{"compound": "bare Cu(111) versus amorphous SiO2 with 4.1 OH per nm²", "system": "initial uptake of triethylaluminium with no inhibitor, precursor at 10 Pa", "method": "transition-state theory on optB88-vdW//r2SCAN+rVV10 (no better than guessing on published processes)", "remark": "r2SCAN+rVV10 missed its lab check on sticking probabilities; first steps on ideal surfaces, not a film's selectivity; one patch of a glass that a learned potential made; the limits are for a further step that takes 1 s or no time; the slab has a lower form; this approach missed its lab check on selectivity; uptake on Cu(111) may be too high", "lower bound on log10(r_uptake on Cu(111) / r_uptake on SiO2) at 150 °C": -1.9, "lower bound on log10(r_uptake on Cu(111) / r_uptake on SiO2) at 250 °C": -2.5, "lower bound on log10(r_uptake on Cu(111) / r_uptake on SiO2) at 350 °C": -2.9, "upper limit of log10 of the uptake rate on Cu(111) over that on SiO2 at 150 °C": 0.0, "upper limit of log10 of the uptake rate on Cu(111) over that on SiO2 at 250 °C": 0.0, "upper limit of log10 of the uptake rate on Cu(111) over that on SiO2 at 350 °C": 0.0}